With HSE, we obtain for TaGe₂ (space group Pnma) a formation energy of -0.21 eV/atom.
With r²SCAN, we obtain for RuAu₃Al₄ (space group P4/mmm) a density of 10.93 g/cm³, a mean distance to the nearest neighbour of 2.684 Å, a lattice constant a of 4.273 Å, a lattice constant c of 6.657 Å and a mean distance from the Au site to its 12 nearest neighbours of 2.824 Å.
Calculations on RhCo₂Ni (space group Pmm2) (-0.75% biaxial strain in the (001) plane) with GGA-PBEsol (remark: doubtful: the differences between the cells may be largely numerical noise or rounding) yield a magnetocrystalline anisotropy (positive for an easy axis) of -0.016 meV/atom and a magnetocrystalline anisotropy per volume (positive for an easy axis) of -0.228 MJ/m³.
With GGA-PBEsol, we obtain for GaAlPSb (space group P3m1) a shear modulus (Hill average) of 32.81 GPa, a Young's modulus (Hill average) of 83.66 GPa, an elastic constant C11 of 104.3 GPa, an elastic constant C12 of 41.45 GPa, an elastic constant C13 of 31.63 GPa and an elastic constant C33 of 142.1 GPa.
With rMGGAC, we obtain for Au₈Li (space group I4/mmm) a density of states within about 0.2 eV of the Fermi level of 0.267 states/eV per atom.
With rev-vdW-DF2, we obtain for GaGeS₃ (space group P3̄1m) a theoretical smallest direct gap of 1.452 eV.
Calculations on C₁₀HgMn₂O₁₀ (space group P1̄) (+3% biaxial strain in the (010) plane) with GW (G₀W₀@r2SCAN) yield a theoretical band gap of 4.55 eV.
Calculations on Mn₄Pt₂CuAg (space group C222) (+2% biaxial strain in the (001) plane) with GGA-PBEsol yield a volume of 14.0 Å³/atom.
With HSE, we obtain for B₂SbAs (space group Cm) (+3% uniaxial strain along [100], other dimensions held) a mean electron effective mass of 0.29 m_e.
With HSE06+BSE, we obtain for Cs₂NaScCl₆ (space group P4/mmm) (P4/mmm order with 67% unlike pairs) a binding energy of the lowest direct exciton of 1.495 eV, an energy of the lowest bright exciton of 3.576 eV and a refractive index at 589 nm with excitons of 1.812.
Calculations on Mg₆TeSe₅ (space group C2/m) with r²SCAN yield a theoretical band gap of 1.57 eV.
With r2SCAN+rVV10, we obtain for HfPtS₄ (space group P2/m) a volume of 20.6 Å³/atom.
Calculations on MnHfSb₂ (space group P3̄m1) with PET-OMat-S (machine-learned potential) yield a shear modulus (Hill average) of 40.20 GPa, a Young's modulus (Hill average) of 102.9 GPa, an elastic constant C11 of 111.0 GPa, an elastic constant C12 of 50.48 GPa, an elastic constant C13 of 68.41 GPa and an elastic constant C33 of 105.9 GPa.
Calculations on Pt₂Co₅Ni₃ (space group P3m1) with GGA-PBEsol yield a formation energy of 0.05 eV/atom.
With PET-OMat-S (machine-learned potential), we obtain for Ni₄BPb (space group P4/mmm) a volume of 13.1 Å³/atom.
With HSE, we obtain for SiTe2 (space group I4/mcm) a volume of 25.9 Å³/atom.